Computed values

SrNb2O6 (P21/c), Li on Sr's site by DD-RSH-CAM -> (+3/+2) triple donor level above the valence band 1.68 eV, (+3/+2) triple donor level below the conduction band 3.94 eV, (0/-1) acceptor level above the valence band 2.14 eV, (0/-1) acceptor level below the conduction band 3.48 eV
CuS2 (100) surface (Pnnm), top layer S, then Cu by r2SCAN -> mean of the two principal surface stresses (tension positive) 1.2 N/m
CuHg2AlS4 (I-4), Mg on Cu's site by HSE06 -> (+1/0) donor level above the valence band 1.33 eV, (+1/0) donor level below the conduction band 0.00 eV
MgAs2 (I4122), arsenic vacancy (V_As) by DD-RSH-CAM -> (+1/-1) transition level above the valence band 1.21 eV, (+1/-1) transition level below the conduction band 0.38 eV
KTlO2 (R-3m), chlorine atom occupying an oxygen lattice site (Cl_O) by HSE06 (remark: further charges may be stable) -> (+1/0) donor level above the valence band 2.05 eV, (+1/0) donor level below the conduction band 0.03 eV
Co4Si (I4/m), (101) surface, ending in Si over Co and, on the other side, ending in Co over Co, Co and Co by r2SCAN -> γ_avg 2.37 J m⁻², average of the principal surface stresses (mean of both faces, tension positive) 1.9 N/m
ScCoSi2 (021) surface (Cmcm), top layer Sc, then Si by r2SCAN -> electron work function 3.54 eV
Ba2ZrTiO6 (Fm-3m), nitrogen atom occupying an oxygen lattice site (N_O) by r²SCAN with HSE06 band edges -> (+3/+2) triple donor level above the valence band 1.14 eV, (+3/+2) triple donor level below the conduction band 2.73 eV, (0/-1) acceptor level above the valence band 1.67 eV, (0/-1) acceptor level below the conduction band 2.19 eV